Computed values

[DD-PBE0 on r2SCAN+rVV10 geometries] TiO₂/SnO₂ superlattice (rutile phase, (001) stacking), 3 and 3 cation planes in turn, stress-free, space group Amm2 (remark: not checked against measurements): calculated bandgap = 3.6 eV
[HSE06 on r2SCAN+rVV10 geometries] layered hexagonal (held flat) Al0.67Sc0.33N with La on 8.33% of the cation sites, stress-free, one quasi-random Al28Sc16La4N48 cell (remark: this method missed its lab check): calculated bandgap (counting any defect levels) = 2.3 eV
[HSE] La-doped polar orthorhombic Hf₀.₇₅Zr₀.₂₅O₂ (Pca2₁) with La on 6.25% of cation sites and charge-compensating vacancies on 1.56% of O sites, relaxed lattice parameters and positions (zero stress), one Hf₂₃Zr₇La₂O₆₃ SQS, no configurational averaging (remark: not checked against measurements): calculated bandgap (counting any defect levels) = 5.1 eV
[r²SCAN] layered hexagonal ZnO alloyed with Cd (16.7% of the cation sublattice), flat layers imposed, relaxed lattice parameters and positions (zero stress), one Zn₄₀Cd₈O₄₈ SQS, no configurational averaging (remark: the same calculation in HSE06 missed its lab check): calculated bandgap (counting any defect levels) = 1.1 eV
[HSE] wurtzite AlN in which Zn replaces 8.33% of the cations and O replaces 8.33% of the anions, relaxed lattice parameters and positions (zero stress), one Al₄₄Zn₄N₄₄O₄ SQS, no configurational averaging (remark: this method missed its lab check): calculated bandgap (counting any defect levels) = 4.9 eV
[HSE06 on r2SCAN+rVV10 geometries] the 180° domain wall on (21-30) in wurtzite ZnO, an IDB* with a kink every 2½ cells, whose step moves those kinks, at -4% biaxial strain across the polar axis (remark: not checked against measurements; small changes of the gap are unreliable): calculated bandgap (of a single domain, on the supercell's k-mesh) = 2.5 eV, calculated bandgap (with the walls, on the supercell's k-mesh) = 2.5 eV, ΔE_VBM relative to a single domain = 0.04 eV, conduction band edge energy referenced to the single-domain conduction band edge = 0.05 eV
[r2SCAN+rVV10] HfO₂, polar orthorhombic phase (Pca21), polar-phase (101) in-plane lattice, ε∥ = 0%, this phase in its lowest-energy epitaxial orientation (remark: not checked against measurements): calculated bandgap = 5.0 eV
[DD-PBE0 on r2SCAN+rVV10 geometries] perovskite-structured SrTiO₃, coherently strained (001) film, biaxial ε∥ = -2%, I4cm symmetry (remark: not checked against measurements): calculated bandgap = 3.7 eV
[HSE] wurtzite AlN with Zn on 25% of the cation sites and Ge on 25% of the cation sites, stress-free, one quasi-random Al24Zn12Ge12N48 cell (remark: this method missed its lab check): calculated bandgap (counting any defect levels) = 2.7 eV
[HSE] P21/c ZrO₂ with 6.25% of the cations replaced by In and 6.25% by Ta, relaxed lattice parameters and positions (zero stress), one Zr₂₈In₂Ta₂O₆₄ SQS, no configurational averaging (remark: not checked against measurements): calculated bandgap (counting any defect levels) = 5.1 eV
[r²SCAN] zinc blende GaN with Sb on 8.33% of the cation sites, stress-free, one quasi-random Ga44Sb4N48 cell (remark: the same calculation in HSE06 missed its lab check): calculated bandgap (counting any defect levels) = 0.5 eV
[HSE06 on r2SCAN+rVV10 geometries] wurtzite ZnO doped with Mg (25% of all cation sites), with the dopants filling adjacent c-planes in sequence, Zn₃₆Mg₁₂O₄₈ periodic cell, no epitaxial constraint, relaxed lattice (remark: this method missed its lab check): calculated bandgap (counting any defect levels) = 3.0 eV
[HSE06 on r2SCAN+rVV10 geometries] rock salt Al0.67Sc0.33N with Mg on 12.5% of the cation sites and compensating vacancies on 4.17% of the N sites, stress-free, one quasi-random Al26Sc16Mg6N46 cell (remark: this method missed its lab check): calculated bandgap (counting any defect levels) = 2.0 eV
[HSE] anion-substituted wurtzite AlN with 4.17 C and 4.17 O atoms per 100 anion sites, Al₄₈C₂N₄₄O₂ periodic cell, no epitaxial constraint, relaxed lattice (remark: this method missed its lab check): calculated bandgap (counting any defect levels) = 4.8 eV
[HSE06 on r2SCAN+rVV10 geometries] monoclinic ZrO₂ (P21/c) with uncompensated O vacancies on 1.56% of O sites, epitaxially matched to polar-phase (001) at -2% in-plane biaxial strain, oriented to minimize its own energy, Zr₃₂O₆₃ cell (remark: not checked against measurements): calculated bandgap (counting any defect levels) = 2.2 eV
[HSE06 on r2SCAN+rVV10 geometries] Gd-doped, O-deficient tetragonal Hf₀.₅Zr₀.₅O₂ (P42/nmc) with Gd on 6.25% of cation sites and compensating vacancies on 1.56% of O sites, polar-phase (111) in-plane lattice, ε∥ = 0%, this phase in its lowest-energy epitaxial orientation, single quasirandom Hf₁₅Zr₁₅Gd₂O₆₃ supercell (remark: not checked against measurements; the tetragonal cell is distorted, and is tetragonal only on average; 4f levels left out): calculated bandgap (counting any defect levels) = 5.5 eV